DFT results

| formula | case | theory | remark | result |
|---|---|---|---|---|
| interstitial C near the interface of SiO2 on 4H-SiC(11-20) | 4.6 Å into the amorphous SiO2 from interface 2, bonded to 1 O + 1 Si at charge +2, bonded to 1 O + 2 Si at charge -2 | DFT-r2SCAN | one site in one model; includes a wider rearrangement of the stack; its rebonding leaves an atom further out short of a bond; not converged with the cell's size; the same calculation in HSE06 missed its lab check | spacing of the (q/q−1) and (q+1/q) charge transition levels, U_eff = ε(q/q−1) − ε(q+1/q), at q = +1 -1.02 eV |
| interstitial H near the interface of SiO2 on GaN(1-100) | 4.6 Å into the amorphous SiO2 from interface 1, bonded to 1 O at charge +1, bonded to 1 Si at charge -1 | TASK | one site in one model; its depth differs with its charge; the same calculation in HSE06 missed its lab check | spacing of the (q/q−1) and (q+1/q) charge transition levels, U_eff = ε(q/q−1) − ε(q+1/q), at q = 0 -1.31 eV |
| near-interface V_O, monoclinic HfO$_2$(001) on amorphous SiO$_2$ | site 0.8 Å inside monoclinic HfO$_2$, counted from interface 2, coordinated to 2 Hf | DFT-r2SCAN | one site in one model; a lower state of another sort isn't counted; the same calculation in HSE06 missed its lab check | spacing of the (q/q−1) and (q+1/q) charge transition levels, U_eff = ε(q/q−1) − ε(q+1/q), at q = +1 0.62 eV |
| N vacancy near the Si$_3$N$_4$/GaN interface, polar faces of GaN | 6.0 Å deep in GaN from interface 2, the N-polar (000$\bar{1}$) face of GaN in contact with Si$_3$N$_4$, 4-fold Ga coordinated | DFT-HSE06 | one site in one model; this method missed its lab check | spacing of the (q/q−1) and (q+1/q) charge transition levels, U_eff = ε(q/q−1) − ε(q+1/q), at q = +2 -0.06 eV; spacing of the (q/q−1) and (q+1/q) charge transition levels, U_eff = ε(q/q−1) − ε(q+1/q), at q = +1 2.55 eV; spacing of the (q/q−1) and (q+1/q) charge transition levels, U_eff = ε(q/q−1) − ε(q+1/q), at q = 0 0.09 eV |
| silicon vacancy close to the Si(111)/SiO$_2$ interface | 1.5 Å into Si from interface 2, 4-fold Si-coordinated site | HISS | one site in one model; the defect moves or rebonds away from this site; includes a wider rearrangement of the stack; the carrier is trapped on other atoms nearby; the same calculation in HSE06 missed its lab check | spacing of the (q/q−1) and (q+1/q) charge transition levels, U_eff = ε(q/q−1) − ε(q+1/q), at q = 0 1.05 eV |
| interstitial O in amorphous InGaZnO4 of low density (5.53 g/cm³) | at a site where it rests at charge 0 as a peroxide ion, with O bonded to Zn at 2.00 Å, In at 2.16 Å, and O bonded to Zn at 2.06 Å, Zn at 2.11 Å, In at 2.28 Å | HISS | a learned potential made the glass; not checked against measurements, and a related check on crystals missed; a single hole may be bound too weakly; one site in one model; includes a lasting rearrangement of the glass | effective correlation energy U_eff -0.98 eV |
| hydrogen interstitial near the heterointerface of an amorphous HfO$_2$ film on amorphous Al$_2$O$_3$ | amorphous Al$_2$O$_3$ layer, 1.0 Å away from interface 1, bonded to 1 oxygen when the charge is +1, and to 1 aluminum and 1 hafnium when it is -1 | TASK | one site in one model; the H stays a proton, with its electrons on the stack's own atoms; the same calculation in HSE06 missed its lab check | spacing of the (q/q−1) and (q+1/q) charge transition levels, U_eff = ε(q/q−1) − ε(q+1/q), at q = 0 -3.53 eV |
| oxygen interstitial near the heterointerface of an amorphous Al$_2$O$_3$ film on amorphous InGa$_3$Zn$_2$O$_8$ | a-InGa$_3$Zn$_2$O$_8$ at 5.8 Å from interface 1, charge state +2: 1 O, charge state -2: 1 Ga + 2 In + 1 Zn | DFT-r2SCAN | one site in one model; the defect moves or rebonds away from this site; the same calculation in HSE06 missed its lab check | spacing of the (q/q−1) and (q+1/q) charge transition levels, U_eff = ε(q/q−1) − ε(q+1/q), at q = +1 0.08 eV |